DFT results

Calculations on Al$_{3}$Ga$_{4}$Ag in C2/m with r2SCAN yield a permittivity at 633 nm (ε1) of -44 and a permittivity at 633 nm (ε2) of 27.
Calculations on La3AlGe in C2/m with r2SCAN yield a nearest neighbours (Al–Al) of 2.68 Å, a nearest neighbours (La–Ge) of 3.15 Å and a nearest neighbours (La–La) of 3.17 Å.
With r2SCAN, we obtain for AgCu$_{7}$ in Cmmm a plasma frequency of 8.39 eV, a rms Fermi velocity of 10.8 ×10⁵ m/s, a resistivity times mean free path of 7.76 ×10⁻¹⁶ Ω m², a lowest plasma frequency of 8.25 eV, a highest plasma frequency of 8.47 eV and a resistivity times mean free path along best axis of 7.46 ×10⁻¹⁶ Ω m².
With r2SCAN, we obtain for praseodymium cuprate (Pr$_{2}$CuO$_{4}$) in Cmce an electron mass (along a) of 1.1 m_e and an electron mass (along c) of 1.3 m_e.